Computed values

At the DFT (PBE) level, CuCrO2 [C2/m] (remark: doubtful) shows a directional harmonic mean hole mass ⟨1/mh*⟩⁻¹ of 1.873 m_0.
At the DFT (PBE) level, rhombohedral LaSc2In2N5 [R3m, #160] shows a directional harmonic mean hole mass ⟨1/mh*⟩⁻¹ of 0.615 m_0.
According to r²SCAN+rVV10, an ultrathin sheet of TiBr2 (uniaxially strained by -1.2% along a shortest lattice vector) has a directional harmonic mean hole mass ⟨1/mh*⟩⁻¹ of 1.992 m_0, an E_strained − E_unstrained of 1.303 meV atom⁻¹ and a 2D uniaxial stress σ (positive in tension) of -0.946 N/m.
According to DFT (PBE), trigonal LiPbLaHf3O9 [P3m1, #156] has a directional harmonic mean hole mass ⟨1/mh*⟩⁻¹ of 1.642 m_0.